DFT results

[hybrid DFT (HSE06)] tetragonal MgZn4TeO8 (space group P43212, No. 96): magnetization M = 0.0 μB/atom
[DFT (r2SCAN)] rhombohedral Na6Ba3Zr26N39 (space group R3, No. 146): bulk modulus K = 124 GPa
[hybrid DFT (HSE06)] monoclinic ZnIn2S4 (space group P21/m, No. 11): calculated E_g = 2.5 eV; vs experimental value: ZnIn2S4 (phase not stated): band gap = 2.6 eV (single crystal, photoelectric measurements)
[r²SCAN+rVV10] hexagonal AcSi2 (11-22) surface (space group P6/mmm, No. 191): surface energy = 0.9 J/m²
[the study of adsorption in BEEF-vdW (on RPBE's structures)] cubic RhBi2 (100) surface (space group Pa-3, No. 205), slab: large: BEEF-vdW ensemble standard deviation of the OH adsorption energy = 0.22 eV, BEEF-vdW ensemble standard deviation of the OOH adsorption energy = 0.35 eV, σ_BEEF-vdW(ΔE_ads(OH) − ΔE_ads(OOH)) = 0.18 eV
[hybrid DFT (HSE06)] trigonal Mn2SnO6 (space group P-31m, No. 162): calculated smallest direct gap = 3.24 eV, calculated fundamental gap including spin–orbit effects = 3.08 eV
[r²SCAN+U ΔSCF, scaled to measurement] rhombohedral Sr3YScO6 (space group R-3c, No. 167): estimated energy of the first Ce³⁺ 4f–5d absorption band = 2.05 eV
[r²SCAN+rVV10, without spin-orbit coupling, at 300 K] rhombohedral Ca2BiI (space group R-3m, No. 166): electron density-of-states effective mass = 1.03 m0, hole density-of-states effective mass = 1.61 m0
[r²SCAN+U] monoclinic GaMoO3 (space group C2/c, No. 15): frequency of the lowest-lying optic mode at the zone centre = 96 cm-1
[DFT (r2SCAN)] La3RuPt2In3 (space group Pnma): calculated E_g = 0.0 eV
[DFT (r2SCAN)] orthorhombic HgZn17PdTe18 (space group Pmn21, No. 31): modulus of elasticity in shear = 24 GPa, E = 61 GPa
[DFT (r2SCAN)] Ta4Co8Ga3Al (space group P4/mmm): magnetization M = 0.5 μB/atom